DFT results

compound & symmetry & functional & resistivity times mean free path along worst axis [×10⁻¹⁶ Ω m²] \\
\hline
AuPd4Mn & Cmmm, #65 & r2SCAN meta-GGA & 12.0 \\